V$_{3}$W$_{3}$Ge$_{2}$ in R32, rhombohedral
functional: PBEsol
cell volume per atom: 14.0 Å3/atom

Mg$_{6}$Pt$_{2}$Ag in P-3m1, trigonal
functional: r²SCAN
cell volume per atom: 17.6 Å3/atom

Pb$_{4}$SnSTe$_{4}$ in Cm, monoclinic
functional: PBEsol
cell volume per atom: 31.2 Å3/atom

Sr$_{4}$Zn in I4/mmm, tetragonal
functional: PBEsol
cell volume per atom: 41.8 Å3/atom

Sb2H8IBr in P4mm
functional: r2SCAN+D3(BJ)
cell volume per atom: 16.2 Å3/atom

Hf3ZrPd4Cu4In4 in P-43m
functional: PBEsol
cell volume per atom: 16.6 Å3/atom

Sr$_{2}$AlIn in Cm, monoclinic
functional: PBEsol
cell volume per atom: 37.5 Å3/atom

Sr4PbTe5 in I4/mmm
functional: r²SCAN
cell volume per atom: 37.2 Å3/atom

GaAl$_{3}$N$_{2}$P$_{2}$ in P3m1, trigonal
functional: PET-OMAD-S (machine-learned potential)
cell volume per atom: 15.2 Å3/atom

YMnPdSi$_{2}$ in I-4m2, tetragonal
functional: PBEsol
cell volume per atom: 15.7 Å3/atom

FrKScAgCl$_{6}$ in F-43m, cubic
functional: MS1
cell volume per atom: 29.2 Å3/atom

HfTa$_{5}$Mo$_{4}$ in P4/mmm, tetragonal
functional: SevenNet-l3i5 (machine-learned potential)
cell volume per atom: 17.6 Å3/atom

Pd5Ni in R32
functional: PBEsol
cell volume per atom: 14.1 Å3/atom

Ba3EuH4Cl4 in I4mm
functional: PET-OMat-S (machine-learned potential)
cell volume per atom: 22.7 Å3/atom

CsRbK$_{2}$Pd$_{2}$Te$_{4}$ in C2, monoclinic
functional: PBEsol
cell volume per atom: 33.9 Å3/atom

ZnAl$_{3}$ in C2/m, monoclinic
functional: PBEsol
cell volume per atom: 15.7 Å3/atom

Ru3Ir in Pmmn
functional: MACE-MPA-0 (machine-learned potential)
cell volume per atom: 14.0 Å3/atom

UPt2Sn in P63/mmc
functional: PBEsol
cell volume per atom: 21.1 Å3/atom

Ni$_{3}$Co in P6$_{3}$/mmc, hexagonal
functional: r²SCAN
cell volume per atom: 10.6 Å3/atom

Ta$_{3}$WMo in C2/m, monoclinic
functional: PBEsol
cell volume per atom: 16.7 Å3/atom

V$_{2}$WSi$_{6}$ in C222, orthorhombic
functional: MACE-MPA-0 (machine-learned potential)
cell volume per atom: 12.9 Å3/atom

CsRbAg$_{2}$S$_{6}$ in C2, monoclinic
functional: HSE06
cell volume per atom: 30.4 Å3/atom

Ga$_{3}$PAs$_{2}$ in Pm, monoclinic
functional: r²SCAN
cell volume per atom: 21.9 Å3/atom

Pd$_{3}$Au$_{4}$Cu in C2/m, monoclinic
functional: PET-MAD-S 1.6 (machine-learned potential)
cell volume per atom: 15.9 Å3/atom